C substituting for one Nb atom at a depth of 3.3 Å in Si-terminated NbSi₂(101̄2), off-site relaxation of C
functional: RPBE on rescaled rev-vdW-DF2 geometries
remark: the same calculation in rev-vdW-DF2 missed its lab check on pure metals; a host atom moved far off its site
energy cost of replacing one niobium atom by carbon, relative to gaseous CH₄ less 2 H₂ and to solid niobium: 5.95 eV
energy of the impurity at this site relative to the same kind of site 4.1 Å deep (negative means more stable here): -1.22 eV

α-Al₂O₃ (space group R3̄c, no. 167), substitutional Zn impurity at the Al site, ground-state configuration in each charge state
functional: r²SCAN
remark: the supercell may bias an open shell's anisotropy; not checked against measurements
lowest eigenvalue of the elastic dipole tensor in charge state 0 (positive for lattice expansion): 4.3 eV
intermediate principal elastic dipole component, charge 0 (sign convention: positive = expansive): 7.5 eV
maximum eigenvalue of the elastic dipole tensor P_ij for q = 0 (positive = expansive): 8.7 eV